Simulation summary

crystal; space group; case; theory; remark; result
PtNi3; C2/m; -; DFT-PBEsol; -; "density of states within about 0.2 eV of the Fermi energy 1.535 states/eV per atom; ⟨v_F⟩ 2.444 10⁵ m/s; near-E_F spin polarization -71.50 %; highest spin magnetic moment among all atomic sites 0.731 μB"
ScIrO4; P21/c; (001) slab, 10.6 Å thick; MS-PBEl; -; density of states within about 0.2 eV of the Fermi energy 0.578 states/eV per atom
CrIrGa2; Fm-3m; -; DFT (LDA); -; "density of states within about 0.2 eV of the Fermi energy 0.472 states/eV per atom; ⟨v_F⟩ 3.458 10⁵ m/s; near-E_F spin polarization -14.59 %; highest spin magnetic moment among all atomic sites 2.685 μB"
Hf2CuGe2; C2/m; (100) slab, 8.9 Å thick; DFT-PBEsol; -; density of states within about 0.2 eV of the Fermi energy 0.586 states/eV per atom
scandium monosulphide; P63/mmc; (10-10) slab, 9.2 Å thick; rev-vdW-DF2; -; density of states within about 0.2 eV of the Fermi energy 0.657 states/eV per atom
Ir4Pt5; I4/mmm; -; DFT-HSE06; -; density of states within about 0.2 eV of the Fermi energy 1.125 states/eV per atom
Cu2Sn3; -; (0001) film, about 8 Å thick; SG4; -; density of states within about 0.2 eV of the Fermi energy 0.623 states/eV per atom
Au4Cu2Zn3; C2/m; (010) surface, 5.7 Å film; DFT-HSE06; doubtful; density of states within about 0.2 eV of the Fermi energy 0.305 states/eV per atom
TiZrTaSe6; R3; two-dimensional crystal, 2 ML; vdW-DF-cx; -; density of states within about 0.2 eV of the Fermi energy 0.458 states/eV per atom
Nb5V; C2/m; (100) slab, 14.5 Å thick; DFT-PBEsol; -; density of states within about 0.2 eV of the Fermi energy 1.278 states/eV per atom
HfTi2Se; -; film, in (110) orientation,, roughly 10 angstroms thick, using the ordered phase's crystallographic axes, outermost titanium atoms replaced by molybdenum; mTASK; -; density of states within about 0.2 eV of the Fermi energy 0.547 states/eV per atom
Ta4NbC5; I4/m; (001) slab, 8.9 Å thick; r2SCAN+SOC; doubtful; density of states within about 0.2 eV of the Fermi energy 0.270 states/eV per atom